When the sulfur-lutetium pair (SO–LuHf) in baddeleyite-type HfO$_2$ (charge +3, at a 3-fold site of O, C1 symmetry, local vibrational mode: the 2nd highest of 2, mainly a stretch of O-S) is calculated with r²SCAN (remark: its lab check passed, but had no case like this; may lie within the host's longitudinal optical band), the harmonic wavenumber ν̃ is 850 cm⁻¹ and the harmonic frequency with ³⁴S substituted for the defect's ³²S is 843 cm⁻¹.

When the silicon-magnesium pair (SiC–MgSi) in 4H-SiC (4H polytype, charge +4, Cs symmetry, local vibrational mode: the 2nd highest of 2 found about its light atoms, mostly of atoms other than the defect's Si, in a phonon gap) is calculated with r²SCAN (remark: its lab check passed, but had no case like this; further local modes may be missing), the harmonic wavenumber ν̃ is 651 cm⁻¹ and the wavenumber ν̃ in the harmonic approximation (Si-30 replacing Si-28 on the defect's Si site) is 650 cm⁻¹.

When the band of the antisymmetric Hf-O stretch of O bonded to C and Hf (one mode per cell) at the reacting site after the step O-Hf(OMe)3* → O-HfH(OMe)2* + H2C=O (earlier: Hf(OMe)4 monomer binds at O-H and loses OMe as MeOH) on OH-terminated α-cristobalite SiO$_2$(101) with 4.9 single Si-OH groups per nm² (1.6 nm² per periodic cell) is calculated with r²SCAN+rVV10 (remark: such values missed their lab check in r2SCAN+rVV10; the product may have lower forms; less sure, as it couples to atoms that were held), the band position (harmonic approximation) is 470 cm⁻¹ and the harmonic frequency ω of the deuterated analog (D for H) is 463 cm⁻¹.

We ran rev-vdW-DF2 on the band of the Al-O stretch of O bonded to two Al and Hf (mixed with the Al-O stretch of O bonded to three Al and Hf; one mode per cell) at the reacting site before the step HfCl3* → HfCl2* + Cl* (earlier: HfCl4 dissociates at its bond to Cl) on clean α-Al$_2$O$_3$(0001) surface (1.4 nm² per periodic cell) (remark: such values missed their lab check in r2SCAN+rVV10; other bonds also changed, which the equation doesn't show; less sure, as it couples to atoms that were held) and found that its band position (harmonic approximation) is 721 cm⁻¹.

We ran GGA-PBEsol on the band of the symmetric C-H stretch of CH3 bonded to C (2 modes per cell) at the reacting site before the step O-H* + O-SiH2(NEt2)* → (O)2SiH2* + HNEt2 (earlier: SiH2(NEt2)2 binds at O-H and loses NEt2 as HNEt2) on amorphous InGaZnO4 with 6.9 OH per nm² (1.2 nm² cell) (remark: such values missed their lab check in r2SCAN+rVV10; one small patch, and a learned potential made the glass) and found that its intensity-weighted band centre (harmonic) is 2951 cm⁻¹.

We ran r²SCAN+rVV10 on the band of the bend of SiH bonded to three Si (2 modes per cell) beside the reacting site before the step SiH2Cl2(g) → SiH2Cl* + Cl* (at two neighbouring top atoms (bare Si and bare Si)) on Si(111) surface with all other sites capped by H (1.2 nm² per periodic cell) and found that its intensity-weighted band centre (harmonic) is 629 cm⁻¹ and its harmonic frequency ω of the deuterated analog (D for H) is 469 cm⁻¹.

We ran GGA-PBEsol on the band of the bend of CH bonded to two C and Pt (mixed with the C-C stretch of CH bonded to two C and Pt; rock of CH3 bonded to C; the 4th highest in wavenumber of 7 such; one mode per cell) at the reacting site after the step Pt(MeCp)Me3 → Pt(MeCp)Me2* + Me* on Ru(0001) covered by a quarter monolayer of hcp-hollow O in a (2×2) structure (1.0 nm² per periodic cell) (remark: such values missed their lab check in r2SCAN+rVV10; the product may have lower forms) and found that its band position (harmonic approximation) is 962 cm⁻¹.

When Al on Y's site next to N on O's site in cubic Y2O3 (space group Ia-3) (charge +4, C1 symmetry, local vibrational mode: the 3rd highest of 6) is calculated with HSE06 at r²SCAN's lattice (remark: its lab check passed, but had no case like this), the harmonic wavenumber ν̃ is 831 cm⁻¹.

We ran HSE on the titanium-nitrogen pair (TiMo–NS) in 2H-MoS$_2$ (space group P6$_3$/mmc, hexagonal) (2H polytype, at the measured lattice, charge -1, Cs symmetry, local vibrational mode: the 2nd highest of 5, mainly a stretch of Ti-N) and found that its harmonic wavenumber ν̃ is 582 cm⁻¹.

When the band of the antisymmetric C-H stretch of CH3 bonded to Si (6 modes per cell) at the reacting site after the step SiMe3(NMe2) → SiMe3* + NMe2* on bare Cu(111) surface (0.9 nm² per periodic cell) is calculated with r²SCAN+rVV10 (remark: such values missed their lab check in r2SCAN+rVV10; the product may have lower forms), the intensity-weighted band centre (harmonic) is 3063 cm⁻¹, the 0→1 transition wavenumber (Morse oscillator estimate) is 2931 cm⁻¹ and the harmonic frequency ω of the deuterated analog (D for H) is 2264 cm⁻¹.

We ran rev-vdW-DF2 on the band of the antisymmetric stretch of H bonded to Mo and Si (mixed with the symmetric stretch of H bonded to Mo and Si; 2 modes per cell) at the reacting site after the step SiH2Cl2 → SiH2Cl* + Cl* on bare Mo(110) surface (1.1 nm² per periodic cell) (remark: such values missed their lab check in r2SCAN+rVV10; the product may have lower forms) and found that its intensity-weighted band centre (harmonic) is 976 cm⁻¹.

We ran RPBE at r²SCAN's lattice on the hydrogen-hydrogen pair ($\mathrm{H_{i}}$–$\mathrm{H_{i}}$) in c-BN (charge 0, C3v symmetry, local vibrational mode: the highest of 3, mainly a stretch of N-H) and found that its harmonic wavenumber ν̃ is 3761 cm⁻¹.

When the band of the symmetric N-H stretch of hydrogen-bonded NH2 bonded to Si (one mode per cell) at the reacting site after the step Ru(chd)(CO)3 → Ru(chd)(CO)2* + CO (chd = 1,3-cyclohexadiene) on (0001)-oriented β-Si$_3$N$_4$ with 6.0 NH$_2$ and 6.0 NH surface species per nm² (1.5 nm² per periodic cell) is calculated with rev-vdW-DF2 (remark: such values missed their lab check in r2SCAN+rVV10; the product may have lower forms), the band position (harmonic approximation) is 3432 cm⁻¹.

We ran HSE on Sn on Ge's site next to interstitial Li in diamond-cubic Ge (space group Fd-3m) (at the measured lattice, charge +1, C2v symmetry, local vibrational mode: the 2nd highest of 3) and found that its harmonic mode frequency ω (64-site supercell, Brillouin zone sampled at one point) is 370 cm⁻¹.

When the band of the N-H stretch of weakly hydrogen-bonded NH bonded to three Ga (one mode per cell) at the reacting site before the step N-H* + SiMe3(NMe2) → N-SiMe3* + HNMe2 on GaN(10-10), with one NH2 on each top Ga and one H on each top N (1.0 nm² cell) is calculated with r²SCAN+rVV10, the band position (harmonic approximation) is 3329 cm⁻¹ and the harmonic frequency ω of the deuterated analog (D for H) is 2432 cm⁻¹.

When the sulfur-nitrogen pair (SO–NO) in β-Ga$_2$O$_3$ (space group C2/m, monoclinic) (charge +3, at a 3-fold site of O, C1 symmetry, local vibrational mode: the only one, shared by the defect's N and S) is calculated with PBEsol at r²SCAN's lattice (remark: its lab check passed, but had no case like this), the harmonic mode frequency ω (80-site supercell, Brillouin zone sampled at one point) is 877 cm⁻¹.

We ran rev-vdW-DF2 on the band of the O-H stretch of hydrogen-bonded OH bonded to two Zr (the lower in wavenumber of 2 such; one mode per cell) at the reacting site after the step O-H* + MoO2Cl2 → O-MoO2Cl* + HCl on (001) facet of monoclinic ZrO$_2$ hydroxylated to 7.5 bridging OH sites per nm² (1.1 nm² per periodic cell) (remark: such values missed their lab check in r2SCAN+rVV10; the product may have lower forms) and found that its band position (harmonic approximation) is 3000 cm⁻¹.

We ran GGA-PBEsol on the band of the symmetric B-F stretch of F bonded to B (one mode per cell) at the reacting site before the step F* + BF2* → BF3 (earlier: BF3 dissociates at its bond to F) on bare Rh(111) surface (1.0 nm² per periodic cell) (remark: such values missed their lab check in r2SCAN+rVV10) and found that its band position (harmonic approximation) is 1005 cm⁻¹.

When the band of the antisymmetric C-H stretch of CH3 bonded to Ga (4 modes per cell) at the reacting site after the step GaMe3 → GaMe2* + Me* on bare Ir(111) surface (1.0 nm² per periodic cell) is calculated with rev-vdW-DF2 (remark: such values missed their lab check in r2SCAN+rVV10; the product may have lower forms), the intensity-weighted band centre (harmonic) is 3032 cm⁻¹.